First-principles data

(011̄1)-oriented TaVC surface (space group P3m1, trigonal); r2SCAN+rVV10; surface energy 2.9 J/m²
MnCuAl2 (space group I4/mmm); r²SCAN; largest atomic moment 3.07 μB; magnetisation 0.00 T; size of the spin polarisation at Fermi level 0.00 %; lead of parallel spins over the best other order -165.1 meV per magnetic atom
SrTeO₄ (space group Pbcn, orthorhombic); HSE06; theoretical band gap 4.3 eV
Bi₂Si₃O₉ (space group P6₃/m, hexagonal); HSE06; volume 14 Å³ per atom
(011̄2)-oriented Ti₈Al₄CN₃ surface (space group P3̄m1, trigonal); r²SCAN; surface energy 2.1 J/m²
(311)-oriented Ti₂CuSi₂ surface (space group C2/m, monoclinic); r²SCAN; work function 4.2 eV
K2PdF5 (space group Cmcm); r2SCAN+rVV10; formation energy -2.4 eV per atom
Sc₃RhO₆ (space group Ia3̄, cubic); an optimally tuned hybrid with spin-orbit coupling; theoretical band gap 3.2 eV
CaMgFe₂Ti₂(PO₄)₆ (space group R3, rhombohedral); r2SCAN+U; magnetic moment 0.0 μB per atom
ordered In₀.₈₇₅Al₀.₁₂₅Sb (space group F4̄3m, cubic); HSE06; complexity factor of the holes in HSE06 1.8; hole mass in HSE06, in the lightest direction 0.36 mₑ; hole mass in HSE06, in the heaviest direction 0.36 mₑ; least vertical distance from the holes' band to the next, near its edge, in HSE06 0.00 eV; assured complexity factor of the holes in HSE06 1.8; assured density-of-states mass of the holes in HSE06 0.53 mₑ
Ca₂TaMoO₆ (space group P2₁/m, monoclinic); HSE06; formation energy -2.8 eV per atom
Cu₃PSe₂S₂ (space group Pmn2₁, orthorhombic); r²SCAN; density 4.94 g/cm³; energy above competing phases 19 meV/atom; cohesive energy 3.52 eV/atom